First-principles data

crystal  symmetry  case  method  average DOS within approximately ±0.4 eV of the Fermi level [states/eV per atom]
Pb₃Ge₈C  Pm  at the lattice parameters of Sn₃Ge₈C  PBE+D3(BJ)  0.224
Ru₂Si₅  P4/mmm  -  PBE+D2  0.287
TaVN₂  P6̄m2  P6̄m2 ordering, 33% unlike pairs  SCAN  0.541
Ga6N5As  Cm  -  PBEsol  0.048